Formula; Symmetry; Case; Theory; Remark; Result; measured
Fe5Pt4Pd; P2/m; (110) surface, 9.2 Å film; vdW-DF; -; calculated bandgap 0.00 eV; -
trigonal RbSTl; P3m1; (11-20) surface, d_slab = 8.6 Å; BLYP+D3; -; electron affinity χ 1.20 eV; -
monoclinic Al5As6In; C2; -; HISS; -; "calculated largest gap near E_F 2.372 eV; calculated E_LUMO − E_HOMO 2.372 eV"; -
Sc3As2Te; P63/mmc; Se substituting for Te, 1 in 8; r²SCAN+SOC; -; DOS within ~0.4 eV of E_F 0.299 states/eV per atom; -
rhombohedral ClCsF6; R-3; -; DFT-HSE06; -; calculated lowest direct band-gap energy E_dir 4.808 eV; -
layered LiNbO2; -; substitutional Mn on the Li site, with 12.5% manganese; DFT-HSE06; -; "calculated largest gap near E_F 2.082 eV; calculated E_LUMO − E_HOMO 0.000 eV; total spin magnetic moment of the cell 4 μ_B; highest spin magnetic moment among all atomic sites 4.332 μ_B"; -
cubic AsIrTe; P213; substitutional Sb on the As site, site fraction 1/8; DFT-HSE06; doubtful: it includes the strain energy of another functional's geometry; substitution energy 0.38 eV; -
trigonal Au2CoCuSn4; P3m1; neutral Au monovacancy (next to 1 Au, 1 Cu and 6 Sn), supercell of 32 atoms; DFT (LDA); -; DOS within ~0.4 eV of E_F 0.553 states/eV per atom; -
hexagonal Ag3Pd; P63/mmc; (10-11) surface, d_slab = 10.1 Å; r²SCAN-L; -; electron work function 4.36 eV; -
Ag2InBSe4; I-4; Ga substituting for In, 1 in 4; DFT-PBEsol; -; "calculated largest gap near E_F 0.533 eV; calculated E_LUMO − E_HOMO 0.533 eV"; -
orthorhombic AuCa2N; Cmcm; (110) surface, d_slab = 6.8 Å; DFT (LDA); doubtful: it includes the strain energy of another functional's geometry; specific surface energy 1.16 J m-2; -
rhombohedral Ir2La6RhRu; R3; neutral Ir monovacancy (next to 6 La and 1 Rh), 30-atom cell, chemical potentials of the pure elements; r²SCAN+D3(BJ)-ATM; -; E_form 1.42 eV; -
tetragonal Al8Ga4La2PdPt; I4/mmm; -; DFT-r2SCAN; -; "mass per unit volume 5.904 g/cc; ⟨d_NN⟩ 2.612 Å; average distance d_avg from Pd to the 8 nearest atoms 2.553 Å; average distance d_avg from Pt to the 8 nearest atoms 2.553 Å"; -
L12 ZrAl3; Pm-3m; V substituting for Zr, 1 in 8; r²SCAN+SOC; doubtful; substitution energy 1.69 eV; -
orthorhombic FeHTi; Pmma; -; PET-OMat-S (machine-learned potential); -; average volume per atom 9.4 Å^3/atom; -
VPt3; -; (001) film, about 9 Å thick ({0001} on the underlying hexagonal axes), with Rh for the outermost Pt; PBEsol+DMFT; -; "largest long-lived d-shell local moment in the paramagnetic state 0.549 μ_B; largest instantaneous d-shell moment m_inst 2.020 μ_B; quasiparticle mass enhancement 1.257"; -
tetragonal Mo5Nb4Ti; P4/mmm; (110) surface, d_slab = 4.5 Å; DFT-r2SCAN; -; electron work function 4.45 eV; -
Y2Ge3; Immm; neutral Ge vacancy (9-fold site), 25-atom cell, Y-rich; PET-OMat-S (machine-learned potential); -; E_form 0.05 eV; -
KTaO3; Pm-3m; Pt substituting for Ta, 1 in 7; DFT-HSE06; -; "calculated largest gap near E_F 2.897 eV; calculated E_LUMO − E_HOMO 0.566 eV; total spin magnetic moment of the cell 1 μ_B; highest spin magnetic moment among all atomic sites 0.414 μ_B"; KTaO3 (Pm-3m): band gap = 3.6 eV (n-type)
tetragonal B2C2Ca; I4/mcm; -; DFT-PBEsol; -; calculated bandgap 0.38 eV; -
triclinic BaI4; P-1; -; MS1; doubtful; electron band mass 1.86 m₀; -
orthorhombic AgBr3ClRb2; Amm2; neutral Ag monovacancy, supercell of 28 atoms; MS-PBEl; -; DOS within ~0.4 eV of E_F 0.439 states/eV per atom; -
anti-NiAs-type BRh; -; neutral Rh antisite on the B site, boron-rich, 32 atoms/cell; DFT-PBEsol; -; E_form 5.10 eV; -
Mg2CdZn2O5; C2; In substituting for Cd, 1 in 4; DFT-HSE06; -; "calculated largest gap near E_F 2.626 eV; calculated E_LUMO − E_HOMO 0.000 eV"; -
3C-AlN; -; substitutional Na on the Al site, site fraction 1/27; PBEsol+SOC; -; "total spin magnetic moment of the cell 1.999 μ_B; highest spin magnetic moment among all atomic sites 0.264 μ_B; maximum absolute local orbital moment 0.000 μ_B"; -
tetragonal AlCsTe2; I4/mcm; -; vdW-DF3-opt2; -; electron band mass 0.42 m₀; -
tetragonal Ni3Ta2; P4/nmm; (100) surface, d_slab = 4.7 Å; HSEsol; -; calculated bandgap 0.00 eV; -
monoclinic CGeSi2; Cm; -; DFT (LDA); -; DOS within ~0.4 eV of E_F 0.126 states/eV per atom; -
rhombohedral CoNi3; R-3m; -; DFT-HSE06; -; magnetic moment per atom 1.10 μ_B/atom; Co0.25Ni0.75 (alloy, Fm-3m): saturation moment per atom = 0.89 μB
hexagonal C2Nb4SSn; P-6m2; (11-20) surface, d_slab = 4.9 Å; DFT-HSE06; -; electron work function 3.81 eV; -
tetragonal Nb2O6Ta; P42/mnm; (100) surface, d_slab = 9.8 Å; DFT-PBEsol; -; ionization potential (IP) 5.03 eV; -
orthorhombic Be2SSe4Zn3; Imm2; -; DFT-r2SCAN; -; electron band mass 0.20 m₀; -